10-micron layer of the 4H polytype of carbon with 2 × 10¹⁵ dopant atoms per cm³; PBE electron-phonon scattering with PBE bands corrected to HSE06, in an energy-diffusion equation; electron drift velocity vd at breakdown 1.34 10⁷ cm/s